DFT results

crystal  system  functional  remark  result
amorphous In-Ga oxide (In:Ga = 1:1)  O atom (bonded to 4 In; 3.77 Å from the defect) at an O vacancy (charge +2; the missing O was bonded to 3 In and 1 Ga; nearest metals In at 2.1 Å, Ga at 2.2 Å, In at 2.3 Å, In at 2.6 Å and Ga at 3.4 Å)  HSE06 on r2SCAN geometries  such values missed their lab check; a learned potential made the glass  ¹⁷O quadrupole coupling C_Q (eQV_zz/h) 1.99 MHz
adsorbate-free Ru(0001)  band of the symmetric C-H stretch of CH3 bonded to Si (one mode per cell) at the reacting site before the step SiMe3* → SiMe2* + Me* (earlier: SiMe3(NMe2) dissociates at its bond to NMe2), simulation cell of 1.0 nm²  rev-vdW-DF2  not checked against measurements  per-cell infrared absorption intensity for light polarized normal to the surface 13 km/mol
α-Al2O3  La_Al-Zr_Al pair, charge -1, spin 1, about C1 symmetry, nucleus: Zr with 6 O at 2.08 to 2.24 Å, part of the defect and with the most spin  HSE06 hybrid DFT  hardly checked against measurements for such a metal; much of the isotropic part may be the PAW potential's error; the isotropic part is numerically unsure by about 3 MHz; the orbital term is left out, and may be large; the isotropic part lacks core polarization  isotropic ⁹¹Zr HFCC 53.6 MHz
a-InGaZnO (In:Ga:Zn = 3:2:1)  In atom (bonded to 6 O; 2.61 Å from the defect) at interstitial H (charge -1; as a hydroxyl; nearest metals In at 2.5 Å, In at 2.6 Å, Ga at 2.6 Å, In at 2.6 Å and In at 2.8 Å)  LAK on r2SCAN geometries  such values missed their lab check, which had only other elements; a learned potential made the glass; it may ionize in a larger cell; metals trap two of the electrons, and in HSE06 such forms are almost never as stable as charge +1  ¹¹⁵In nuclear quadrupole coupling constant (C_Q) 288 MHz
adsorbate-free Cu(111)  surface Cu atom (bonded to 9 Cu, and to Si of the adsorbate; 0.1 Å above the adsorbate-free surface's top heavy atom; one of 3 alike) beside the adsorbed product of the step SiHMe3 → SiMe3* + H*, adsorbed at an areal density of 1.14/nm²  r2SCAN+rVV10  the product may have lower forms  smallest bond length d(Cu–Cu) 2.47 Å; longest Cu–Cu bond 2.55 Å; surface–adsorbate Cu–Si bond length 2.57 Å
slab of Ge(111) whose top-layer atoms are each capped with one H  etch step (*Ge)SiH3 + HF(g) → *GeH + SiH3F(g) (HF breaking the last Si-Ge back bond), in-plane cell area of 1.25 nm²  r2SCAN+rVV10  -  Si-F distance at the transition state (a bond that the reaction forms) 1.94 Å; Ge-H distance at the transition state (a bond that the reaction forms) 1.82 Å; scissile F–H bond length in the transition structure 1.21 Å; scissile Si–Ge bond length in the transition structure 2.68 Å; lower bound on the imaginary frequency of the transition state 966 1/cm
single Ir atom adsorbed at the B step edge (triangular microfacet) of Mg(0001)  -  RPBE  the same calculation in r2SCAN+rVV10 missed its lab check on metal adatoms; the adatom is metastable, as it's lower once it enters or rearranges the surface  E_ad at the lower side of the step edge (isolated-atom reference, negative = stable) -6.031 eV
adsorbate-free Ta(110)  Cl atom (in AlCl2; bonded to Al, and to Ta of the surface) of the adsorbed product of the step AlCl3 → AlCl2* + Cl*, adsorbed at an areal density of 0.81/nm²  r2SCAN ΔSCF on r2SCAN+rVV10 geometries  its lab check passed, but had no case like this; the product may have lower forms  Cl 2p3/2 binding energy (referenced to the Fermi level, calibrated to one measured line) 198.97 eV